Computed values

compound & symmetry & theory & mean ε2 of the transitions between bands from 800 to 2500 nm & mean absorption of a small sphere in water from 700 to 1350 nm [μm² per μm³] & mean absorption of a small sphere in water from 400 to 700 nm [μm² per μm³] \\
\hline
intermetallic BaPd$_2$Al$_2$ & #129 & DFT (r2SCAN) & 41.0 & 4.0 & 35.8 \\